{"formula": "Zr₂HgI₂Br₂", "sg": "C2/m, #12", "xc": "HISS", "computed minimum direct band gap [eV]": 1.194, "hole conductivity effective mass (directional harmonic mean) [mₑ]": 0.950}
{"formula": "SbTeSe", "sg": "C2/m, #12", "xc": "HSE06 hybrid DFT", "computed minimum direct band gap [eV]": 0.779}
{"formula": "SrBi₂O₄", "sg": "C2/m, #12", "case": "-2% [001] uniaxial strain", "xc": "r2SCAN+D3(BJ)", "computed minimum direct band gap [eV]": 3.217}
{"formula": "NaLi₂LaP₂", "sg": "P3̄m1, #164", "xc": "SCAN0", "computed minimum direct band gap [eV]": 2.619}
{"formula": "Ca₂PtO₄", "sg": "Cmmm, #65", "xc": "HSE06 hybrid DFT", "computed minimum direct band gap [eV]": 3.427}
{"formula": "4H-silicon carbide", "case": "under biaxial strain of -1.5% in the (112̄0) plane, other dimensions fixed", "lab value": "unstrained SiC (3C, F-43m): smallest direct gap 6.0 eV (298 K)", "xc": "mBJ", "computed minimum direct band gap [eV]": 4.362}
{"formula": "Na₂PbBr₄", "sg": "Cmmm, #65", "xc": "MS2", "computed minimum direct band gap [eV]": 3.626}
{"formula": "hexagonal diamond Si", "sg": "P63/mmc", "case": "-2% biaxial strain in the (11-20) plane", "lab value": "unstrained Si (phase not stated): smallest direct gap 3.4 eV (4.2 K, at Γ point)", "xc": "TASK", "computed minimum direct band gap [eV]": 1.489}
{"formula": "B4P2AsSb", "sg": "Pmm2", "xc": "AM05", "computed minimum direct band gap [eV]": 0.756}
{"formula": "Li2MgC2O6", "sg": "R-3m", "xc": "PBEsol0", "computed minimum direct band gap [eV]": 5.976}
{"formula": "Be₂Cd₂S₃Se", "sg": "P3m1, #156", "xc": "r2SCAN meta-GGA", "computed minimum direct band gap [eV]": 1.573}
{"formula": "TlNbO₃ (thallium niobate)", "sg": "P4mm, #99", "xc": "evGW0@PBEsol", "computed minimum direct band gap [eV]": 3.849}